{"formula": "NbPd₂", "sg": "Immm", "case": "at 9 gigapascals", "xc": "HSE12s", "mean atomic volume [Å³ per atom]": 14.8}